First-principles data

Zr4V3CrGe4 (space group C2/m), at 10 GPa
functional: r²SCAN
unit cell dimension a: 5.171 Å
lattice constant b: 14.16 Å
c: 5.171 Å
crystallographic density Dx: 7.548 g/cm3
average nearest-neighbor distance: 2.593 Å
minimum first-shell coordination distance d_min of Ge: 2.548 Å

InGa3PSb3 (space group P3m1), -2% uniaxial strain along [1-100]
functional: r²SCAN
unit cell dimension a: 4.226 Å
c: 14.23 Å
crystallographic density Dx: 5.362 g/cm3
average nearest-neighbor distance: 2.585 Å
minimum first-shell coordination distance d_min of Sb: 2.614 Å
maximum distance from Sb to its first-shell neighbors: 2.739 Å